{"formula": "m-HfO2", "case": "complex of tantalum on the hafnium site and lutetium on the hafnium site (TaHf–LuHf), charge +1, spin 1/2, about C1 symmetry, nucleus: Lu with 7 O at 2.15 to 2.33 Å, part of the defect, 2.33 Å from the atom with the most spin", "xc": "r²SCAN on HSE06 geometries", "remark": "the isotropic part lacks core polarization", "Fermi contact hyperfine coupling of ¹⁷⁵Lu [MHz]": -14.8, "anisotropic ¹⁷⁵Lu hyperfine constant b (A∥ = a + 2b) [MHz]": 0.48}